Calculated properties

compound	space group	case	functional	remark	electron effective mass [m_e]
spinel Y2CdS4	Fd-3m, #227	+1.5% isotropic strain within the (001) plane	GLLB-SC	-	0.27
GeBi2Sb2Te7	P3m1, #156	-	rev-vdW-DF2	doubtful: the gap is so narrow that the bands may be inverted	0.11